Simulation summary

Pb2O(SeO4) (C2/m, No. 12) by r2SCAN => single-axis rms displacement u_rms (Pb, 298 K) 0.123 angstrom, single-axis rms displacement u_rms (Se, 298 K) 0.113 angstrom, single-axis rms displacement u_rms (O, 298 K) 0.162 angstrom
ordered Cd0.5Zn0.5Se (Cm, No. 8) by r²SCAN + spin-orbit coupling => Seebeck coefficient at zero doping and T = 900 K -520 μV/K